Computed values

Calculations on the band of the Si-O stretch of OH bonded to In and Si (one mode per cell) at the reacting site after the step In-O-H* + HfCl4 → In-O-HfCl3* + HCl (earlier: InMe3 binds at O-H and loses Me as CH4, then H2O replaces the grafted group's Me with OH, releasing CH4 (twice)) on (101) surface of α-cristobalite SiO$_2$ with 4.9 Q³ silanols/nm² (in-plane cell area of 1.6 nm²) with r2SCAN+rVV10 (remark: the product may have lower forms) yield a mean bond length ⟨r⟩ of the stretching bonds of 1.665 angstrom, a Cartesian harmonic force constant k coupling the two atoms along their bond of 19.9 eV/Å² and a relative contribution of the named vibration to the band of 73 %.